Calculated properties

Within r²SCAN ΔSCF on r²SCAN+rVV10 geometries, a Sb atom (in C8H24GeO2SbSi2; bonded to Ge and 2 Si) of the adsorbed product of the step O-Ge(OMe)3* + Sb(SiMe3)3 → O-Ge(OMe)2(Sb(SiMe3)2)* + SiMe3(OMe) (earlier: Ge(OMe)4 binds at O-H and loses OMe as MeOH) on α-cristobalite SiO2(101) with 4.9 single silanols per nm² (coverage 0.61 per nm²) (remark: its lab check passed, but had no case like this; its calibration, in a metal, may not carry over; the product may have lower forms; less sure, as electrons probably drifted into a level that the hole pulls down) is found to have a Sb 3d5/2 binding energy (referenced to the vacuum level of the adsorbate-free surface, calibrated to one measured line) of 534.02 eV. ZrCp(NMe2)3 adsorbed on bare Ti(0001) (coverage 0.84 per nm², intact) was studied in r²SCAN+rVV10 (remark: partly dissociated, with a bond stretched by over 18%; may include a change of the slab's magnetic state; the slab's magnetism is unchecked; the slab's magnetism is probably much exaggerated; at best metastable, as a reacted form is lower in r2SCAN+rVV10), where its length of the shortest adsorbate-to-surface Zr-Ti bond equals 2.79 Å, its length of the shortest adsorbate-to-surface N-Ti bond equals 2.20 Å, its length of the shortest adsorbate-to-surface H-Ti bond equals 2.12 Å, its maximum change in Zr–C bond length upon adsorption equals 2.459 Å and its maximum change in Zr–N bond length upon adsorption equals 0.309 Å. Within r²SCAN+rVV10, the etch step *Al + *OH + HF(g) → *Al-F + H2O(g) (HF turning OH into H2O) on amorphous Al2O3 with 7.2 OH per nm² (1.11 nm² cell) (remark: not checked against measurements; a better way to the gas may need less; one patch of a glass that a learned potential made; other bonds change too; the surface is metastable, as it has a lower form) is found to have a ΔE_des of the gaseous product of 0.83 eV. Within hybrid DFT (HSE06), an O vacancy with added N near the interface of amorphous SiO2 on amorphous InGaZnO4 (0.3 Å into the amorphous SiO2 from interface 1) (remark: one site in one model; a metastable level; the defect moves or rebonds away from this site; includes a wider rearrangement of the stack; this method missed its lab check) is found to have a defect level (+3/+2) above EV of a-InGaZnO4 of 2.01 eV. A C atom (bonded to 3 H and C; 1.8 Å above the adsorbate-free surface's top heavy atom) of intact adsorbed Ti(OiPr)4 on bare β-Si3N4(0001) (coverage 0.67 per nm²) was studied in PBEsol ΔSCF on r²SCAN+rVV10 geometries (remark: not checked against measurements; the surface is metastable, as it has a lower form), where its core-level C 1s binding-energy shift (relative to C bonded to 3 H and C in gaseous Ti(OiPr)4) equals 0.56 eV. Within transition-state theory on HSE06-D3(BJ)//r²SCAN+rVV10 with a CCSD(T) cluster correction, the reaction Ga(CH3)3(g) + H* → Ga(CH3)2* + CH4(g) (exchange with a surface group; the two bonds swap partners) at a surface Ge atom next to Ge on H-passivated Si(001)-2×1 (2.36 nm² cell) (remark: not checked against measurements) is found to have a log10 of the first-order rate constant in s⁻¹ for barrier crossing from the adsorbed state at 800 °C of 6.7 and a log10 of the first-order rate constant in s⁻¹ for barrier crossing from the adsorbed state at 1000 °C of 7.5. Within r²SCAN+rVV10, the reaction CH3* + H* → CH4(g) (recombinative desorption) at two neighbouring top atoms (In-CH3 and In-H) on H-passivated InN(0001), except at the reaction site (H on three top atoms in four, 1.30 nm² cell) is found to have a transition-state interatomic distance of the C–H bond made in the reaction of 1.55 Å, a R(In-C) in the transition-state geometry, bond broken of 2.35 Å, a R(In-H) in the transition-state geometry, bond broken of 2.03 Å and a lower bound on ν‡ (imaginary mode, absolute value) of 1379 cm⁻¹. Within LAK on r²SCAN geometries, an O atom (neighbours Ga at 1.80 Å (which has 4 O), Ga at 1.98 Å (5 O), In at 2.19 Å (4 O); 2.37 Å from the defect) at an O vacancy with one H 2.8 Å away (charge 0; as H on metal; the missing O was bonded to 1 In and 2 Ga; the metals nearest to the vacant site are Ga at 2.1 Å, In at 2.2 Å, Ga at 2.6 Å, In at 2.8 Å and Ga at 3.2 Å) in amorphous indium-gallium oxide (1:5 In:Ga) (remark: a learned potential made the glass; this form is never the stable one in HSE06) is found to have a spin-up minus spin-down s-electron count in the atomic PAW sphere of 0.004 electrons and a np↑ − np↓ within the atomic PAW sphere of 0.062 electrons. An added Al atom (bonded to 1 O at 1.88 Å and 8 Ru at 2.68 to 2.86 Å; in the electrode's outer plane) at Al on Ru's site (in the electrode's outer plane) in a stack of Ru(0001)–amorphous SiO2–Ru(0001) junction with O added at an areal density of 1.1 nm⁻² was studied in PBEsol ΔSCF on r²SCAN geometries (remark: atoms' shifts narrowly missed their lab check; one small model of the interface; the oxide's binding energies are probably too high), where its Al 2p CEBE (zero at EF, scale calibrated to one measured line) equals 73.29 eV. the transition state in the aqueous cleavage of the Ge-O bond of Ge(SiH3)3-OH (a cluster model of SiGe) by H3PO4 (3 further explicit waters, etchant at 1 mol/L, direct path with no adduct; at this point: Ge-O forms, Ge-O breaks and 2 H transfers) was studied in ωB97M-V/SMD//B3LYP-D4, where its Wiberg bond index of the Ge–O bond to the leaving group equals 0.61, its net atomic charge of the germanium centre from intrinsic atomic orbitals equals 0.30 e, its IAO charge q(O) of the leaving atom equals -0.84 e and its WBI of the forming Ge–O bond equals 0.10. Ti on Se's site in free-standing monolayer InSe was studied in dielectric-dependent range-separated hybrid r²SCAN (remark: the same atoms are lower as another defect; such values missed their lab check), where its (+/0) thermodynamic transition level above the valence band edge equals 1.34 eV, its (+/0) thermodynamic transition level below the conduction band edge equals 1.84 eV, its position of the +1/0 defect transition level relative to E_vac equals -5.61 eV, its (0/-) thermodynamic transition level above the valence band edge equals 2.77 eV, its (0/-) thermodynamic transition level below the conduction band edge equals 0.41 eV and its position of the 0/-1 defect transition level relative to E_vac equals -4.17 eV. Within DFT (r2SCAN), a substitutional Be impurity at the Ni site (Be_Ni) in Ni3Si (Pm-3m) (remark: not checked against measurements) is found to have a dissolution energy of Be with elemental bulk Be and Ni as reference states of -0.28 eV.